Task: estimate the detailed balance with unit sticking on r2SCAN+rVV10//rev-vdW-DF2 result for Si(CH₃)₃(N(CH₃)₂) on Mo(110) (remark: the same calculation in rev-vdW-DF2 missed its lab check on binding energies).
Answer: log10(k_d/s⁻¹) for desorption at 200 °C 4.7, log10(k_d/s⁻¹) for desorption at 300 °C 7.0 and log10(k_d/s⁻¹) for desorption at 400 °C 8.7

Task: estimate the detailed balance with unit sticking on rev-vdW-DF2 result for CO₂/W(110) (remark: this method missed its lab check on binding energies).
Answer: log10(k_d/s⁻¹) for desorption at 200 °C -0.7, log10(k_d/s⁻¹) for desorption at 300 °C 2.3 and log10(k_d/s⁻¹) for desorption at 400 °C 4.4

Task: estimate the detailed balance with unit sticking on rev-vdW-DF2 result for CH₃NCH₂/Cu(111) (remark: this method missed its lab check on binding energies).
Answer: log10(k_d/s⁻¹) for desorption at 200 °C 8.9, log10(k_d/s⁻¹) for desorption at 300 °C 10.2 and log10(k_d/s⁻¹) for desorption at 400 °C 11.0

Q: What does detailed balance with unit sticking on RPBE//rev-vdW-DF2 give for Al(C₂H₅)F₂ on the Al-terminated (110) surface of Al₃Ta (remark: the same calculation in rev-vdW-DF2 missed its lab check on binding energies)?
A: The log10(k_d/s⁻¹) for desorption at 200 °C is 4.3, the log10(k_d/s⁻¹) for desorption at 300 °C is 6.7 and the log10(k_d/s⁻¹) for desorption at 400 °C is 8.3.

Task: estimate the detailed balance with unit sticking on optB88-vdW//rev-vdW-DF2 result for HI(ads) on NiAl(110) with Al/Ni termination (remark: the same calculation in rev-vdW-DF2 missed its lab check on binding energies; some starts fell apart, so it may be short-lived).
Answer: log10(k_d/s⁻¹) for desorption at 200 °C 9.8, log10(k_d/s⁻¹) for desorption at 300 °C 10.5 and log10(k_d/s⁻¹) for desorption at 400 °C 10.9

Task: estimate the detailed balance with unit sticking on r2SCAN+rVV10//rev-vdW-DF2 result for F adatom on Si-terminated Mo₃Si(110) (remark: the same calculation in rev-vdW-DF2 missed its lab check on binding energies).
Answer: log10(k_d/s⁻¹) for desorption at 200 °C -37.4, log10(k_d/s⁻¹) for desorption at 300 °C -28.4 and log10(k_d/s⁻¹) for desorption at 400 °C -22.0

Task: estimate the detailed balance with unit sticking on r2SCAN+rVV10//rev-vdW-DF2 result for adsorbed MoBr₄ on silicon-terminated MoSi₂(101̄1) (hexagonal polymorph) (remark: the same calculation in rev-vdW-DF2 missed its lab check on binding energies; the surface itself rearranges).
Answer: log10(k_d/s⁻¹) for desorption at 200 °C -15.5, log10(k_d/s⁻¹) for desorption at 300 °C -9.6 and log10(k_d/s⁻¹) for desorption at 400 °C -5.4

Task: estimate the detailed balance with unit sticking on RPBE//rev-vdW-DF2 result for C₂H₄ on the Al-terminated (100) surface of RuAl (remark: the same calculation in rev-vdW-DF2 missed its lab check on binding energies).
Answer: log10(k_d/s⁻¹) for desorption at 200 °C 11.5, log10(k_d/s⁻¹) for desorption at 300 °C 12.4 and log10(k_d/s⁻¹) for desorption at 400 °C 12.9

Task: estimate the detailed balance with unit sticking on optB88-vdW//rev-vdW-DF2 result for CH₃OH on the γ-TiAl(110) surface terminated by Al (remark: the same calculation in rev-vdW-DF2 missed its lab check on binding energies).
Answer: log10(k_d/s⁻¹) for desorption at 200 °C 8.7, log10(k_d/s⁻¹) for desorption at 300 °C 9.9 and log10(k_d/s⁻¹) for desorption at 400 °C 10.7

Task: estimate the detailed balance with unit sticking on RPBE//rev-vdW-DF2 result for CH₃CHCHCCH(ads) on IrAl(110) with Al/Ir termination (remark: the same calculation in rev-vdW-DF2 missed its lab check on binding energies).
Answer: log10(k_d/s⁻¹) for desorption at 200 °C 4.1, log10(k_d/s⁻¹) for desorption at 300 °C 6.9 and log10(k_d/s⁻¹) for desorption at 400 °C 8.8

Q: What does detailed balance with unit sticking on optB88-vdW//rev-vdW-DF2 give for O₂/Ru(0001) (remark: the same calculation in rev-vdW-DF2 missed its lab check on binding energies; some starts fell apart, so it may be short-lived)?
A: The log10(k_d/s⁻¹) for desorption at 200 °C is 5.5, the log10(k_d/s⁻¹) for desorption at 300 °C is 7.3 and the log10(k_d/s⁻¹) for desorption at 400 °C is 8.5.

Q: What does detailed balance with unit sticking on optB88-vdW//rev-vdW-DF2 give for SiH3OCH(CH3)2 adsorbed on Si-terminated C49-TiSi2(021) (axes a < c < b) (remark: the same calculation in rev-vdW-DF2 missed its lab check on binding energies)?
A: The log10(k_d/s⁻¹) for desorption at 200 °C is 10.8, the log10(k_d/s⁻¹) for desorption at 300 °C is 11.8 and the log10(k_d/s⁻¹) for desorption at 400 °C is 12.5.